Within r²SCAN on HSE06 geometries, a defect pair of a Ge-for-Y substitution and a N-for-O substitution in cubic yttrium sesquioxide in Ia3̄ (charge +3, spin 1/2, on the Y site with 6 O at a mean 2.28 Å, about C1 symmetry, nucleus: Y with 6 O at 2.20 to 2.42 Å, 3.27 Å from the atom with the most spin) (remark: the isotropic part lacks core polarization) is found to have an isotropic ⁸⁹Y hyperfine coupling a of -6.84 MHz and an axial ⁸⁹Y hyperfine coupling b (A∥ = a + 2b) of -0.85 MHz. Within hybrid DFT (HSE06), a defect pair of a Ga-for-Hf substitution and an Y-for-Hf substitution in ordered Hf₀.₅Zr₀.₅O₂ in Pc (polar orthorhombic phase, Hf and Zr in alternate (001) planes, charge -1, spin 1/2, about C1 symmetry, nucleus: Y with 7 O at 2.15 to 2.52 Å, part of the defect, 2.52 Å from the atom with the most spin) (remark: a lower, rearranged state exists; the isotropic part lacks core polarization) is found to have an isotropic ⁸⁹Y hyperfine coupling a of -0.41 MHz and an axial ⁸⁹Y hyperfine coupling b (A∥ = a + 2b) of -1.17 MHz. Within DD-PBE0 on HSE06 geometries, a defect pair of an Y-for-Al substitution and a N vacancy in wurtzite aluminium nitride in P6₃mc (charge 0, spin 1/2, about Cs symmetry, nucleus: Y with 4 N at 2.16 to 2.85 Å, part of the defect and with the most spin) (remark: hardly checked against measurements for such a metal; the orbital term is left out, and may be large; the isotropic part lacks core polarization) is found to have an isotropic ⁸⁹Y hyperfine coupling a of -6.12 MHz and an axial ⁸⁹Y hyperfine coupling b (A∥ = a + 2b) of -6.56 MHz.